Q: What does r²SCAN give for a neutral O vacancy (site 2 of 3) in Ta2O5 (space group Cmmm) (28-atom cell, Ta-rich)?
A: The energy of formation is 1.91 eV.

Task: estimate the SCAN+rVV10 result for V_Ti× in tetragonal SrTi₂Nb₂O₆ (space group P4/mmm) (44-atom cell, from the pure elements) (remark: doubtful: it includes the strain energy of another functional's geometry).
Answer: energy of formation 5.15 eV

Q: What does PBEsol give for Li_Mn× in tetragonal LiMnSb (space group P4/nmm) (24-atom cell, from the pure elements)?
A: The energy of formation is -0.94 eV.

Task: estimate the r²SCAN result for V_Cs× in orthorhombic CsKZnSn (space group Amm2) (32-atom cell, from the pure elements).
Answer: energy of formation 1.23 eV

Q: What does PBEsol give for V_K× in tetragonal KMg₄Sb₃ (space group P4/mmm) (32-atom cell, from the pure elements)?
A: The energy of formation is 2.44 eV.

Q: What does HSE06 give for V_Cr× (site 1 of 4) in trigonal HfTa₂Cr₈Al (space group P3m1) (36-atom cell, from the pure elements) (remark: doubtful: it includes the strain energy of another functional's geometry)?
A: The energy of formation is 2.35 eV.

Q: What does SevenNet-0 (machine-learned potential) give for Bᵢ× in tetragonal YB₂C₂ (space group P4/mbm) (40-atom cell, from the pure elements)?
A: The energy of formation is 2.07 eV.

Q: What does PBEsol give for V_Se× (next to 1 Cu and 1 Se) in orthorhombic CsCuSe₄ (space group P2₁2₁2₁) (48-atom cell, from the pure elements)?
A: The energy of formation is 0.95 eV.

Task: estimate the r²SCAN result for a neutral O vacancy (site 1 of 4) in K3BiO4 (space group P-1) (32-atom cell, from the pure elements).
Answer: energy of formation 1.57 eV

Q: What does SOGGA give for a neutral Cd vacancy in Ti2CdC (space group P63/mmc) (32-atom cell, from the pure elements) (remark: doubtful: it includes the strain energy of another functional's geometry)?
A: The energy of formation is 2.09 eV.

Q: What does PBEsol give for V_Au× (site 1 of 2) in monoclinic Sr₂Au₆AgZn (space group C2/m) (30-atom cell, from the pure elements)?
A: The energy of formation is 0.60 eV.

Q: What does optPBE-vdW give for V_Cu× in tetragonal Ti₆MoCu (space group I4/mmm) (32-atom cell, from the pure elements) (remark: doubtful: it includes the strain energy of another functional's geometry)?
A: The energy of formation is 1.52 eV.